{"formula": "Ni8La8Ca3", "sg": "R-3m", "xc": "r2SCAN", "enthalpy of formation [eV atom⁻¹]": -0.1}